DFT results

1. bare Cu(111) versus amorphous SiO2 with 4.1 OH per nm², initial uptake of tetrakis(dimethylamido)zirconium after the inhibitor butanethiol (100 Pa; a layer with a one-molecule gap in each cell wherever it stays), precursor at 10 Pa: transition-state theory on r2SCAN+rVV10 (no better than guessing on published processes) (remark: this method missed its lab check on sticking probabilities; first steps on ideal surfaces, not a film's selectivity; one patch of a glass that a learned potential made; the slab has a lower form; this approach missed its lab check on selectivity; uptake on SiO2 may be too high) log10 of the uptake rate ratio of Cu(111) to SiO2 at 150 °C -33.8, log10 of the uptake rate ratio of Cu(111) to SiO2 at 250 °C -28.9